Computed values

| Compound | Space group | Theory | Volume [Å3/atom] |
|---|---|---|---|
| Ba2ZrTiO6 | P4/mmm, #123 | DFT-PBE | 14.0 |